Q: What does DFT-r2SCAN give for the Re_In defect in ordered In0.25Al0.75P [P-43m] (atomically ordered alloy)?
A: The Re–P nearest-neighbour bond length for charge +2 is 2.34 Å, the off-center distance of the Re dopant, charge state +2 is 0.01 Å, the Re–P nearest-neighbour bond length for charge +1 is 2.33 Å, the off-center distance of the Re dopant, charge state +1 is 0.01 Å, the Re–P nearest-neighbour bond length for charge 0 is 2.33 Å and the off-center distance of the Re dopant, charge state 0 is 0.01 Å.